Within r2SCAN+rVV10 on rev-vdW-DF2 geometries, an ordered monolayer of the carboxylic acid C11H5F17O2 (R-COOH → RCOO* + ½ H2, R = 1H,1H,2H,2H-perfluorodecyl) on clean Mo(110) (1-molecule cell, 2.38 molecules/nm²) (remark: not checked against measurements; a carboxylate has bent over, and binds through its carbon too) is found to have a reaction energy per molecule relative to the uncoated surface and gas-phase molecules (negative = favorable) of -3.25 eV.
An ordered monolayer of the sulfonic acid C12H26O3S (R-SO3H → RSO3* + ½ H2, R = dodecyl) on clean Cu(100) (2-molecule cell, 5.26 molecules/nm²) was studied in rev-vdW-DF2 (remark: not checked against measurements), where its reaction energy per molecule relative to the uncoated surface and gas-phase molecules (negative = favorable) equals -2.04 eV, its monolayer formation energy per unit area from the uncoated surface and the gas (negative if favourable) equals -10.7 eV/nm² and its bare-substrate work function equals 4.81 eV.
Within r2SCAN+rVV10 on rev-vdW-DF2 geometries, an ordered monolayer of the thiol C6H6S (R-SH → RS* + H*, R = phenyl, H* on a surface anion) on bare monoclinic HfO2(001) (2.53 molecules per nm², 2 per cell) (remark: not checked against measurements; includes a rearrangement of the surface) is found to have a reaction energy per molecule relative to the uncoated surface and gas-phase molecules (negative = favorable) of -2.18 eV.
An ordered monolayer of the thiol C11H22S (R-SH → RS* + H*, R = undec-10-enyl, H* on a surface anion) on bare (101)-oriented anatase TiO2 substrate (1-molecule cell, 2.58 molecules/nm²) was studied in optB88-vdW on rev-vdW-DF2 geometries (remark: not checked against measurements; protons moved, so the layer isn't quite the equation's product), where its reaction energy per molecule relative to the uncoated surface and gas-phase molecules (negative = favorable) equals -2.04 eV.